| formula | space group | functional | remark | result | measured |
|---|---|---|---|---|---|
| B4HfSc | No. 191 | r2SCAN | - | theoretical band gap with spin-orbit coupling 0.00 eV | - |
| Sc5Sn6Y5 | No. 38 | r2SCAN | - | resistivity times mean free path along worst axis 53.5 ×10⁻¹⁶ Ω m²; spin polarisation of current 52 % | - |
| Ca2LaRh2 | No. 71 | r2SCAN | - | field gradient Vzz (Ca) 1.21 ×10²¹ V/m²; field gradient's asymmetry (Ca) 0.78; quadrupole coupling size (Ca) 1.20 MHz; highest NQR line (Ca) 0.239 MHz; field gradient Vzz (La) 5.30 ×10²¹ V/m²; field gradient's asymmetry (La) 0.58 | - |
| Cl12FeMg5 | No. 12 | r2SCAN+U+rVV10 | - | site moments (Fe) 3.62 μB | - |
| AuNb2 | No. 129 | r2SCAN | - | interband ε2 (0.5 eV) 48; interband ε2 (0.75 eV) 42; interband ε2 (1 eV) 34; interband ε2 (1.25 eV) 29; interband ε2 (1.5 eV) 27; interband ε2 (2 eV) 29 | - |
| La2Pt4ZnAs3 | P-4m2 | r2SCAN | - | mean interband ε2 from 800 to 2500 nm 26 | - |
| C4HfNb3 | No. 221 | r2SCAN | - | absorption of a small sphere in water (400 to 700 nm) 18 μm²/μm³; absorption of a small sphere in water (700 to 1350 nm) 8.6 μm²/μm³ | - |
| Ga2La6Si | No. 71 | r2SCAN | - | mean Bader charge (La) 0.85 e; mean Bader charge (Ga) -1.50 e; mean Bader charge (Si) -2.08 e | - |
| Na3Nd2DySe6 | C2/m | HSE06 | 4f levels left out | theoretical least direct gap 2.95 eV | - |
| Pb2TeO5 | C2/c | r2SCAN | - | shear modulus 35.3 GPa; Young's modulus 92.4 GPa; Poisson ratio 0.31; density 8.70 g/cm³; hydrostatic bulk modulus 78.0 GPa; universal anisotropy index 0.91 | density 8.806 g/cm³ (ottoite, calculated from X-ray cell) |
| Rb2SiH4 | P21/m | r2SCAN | - | theoretical least direct gap 3.29 eV | - |
| K2Na2NbW3O12 | Pmm2 | r2SCAN+U | - | net moment 0.0 μB/atom | - |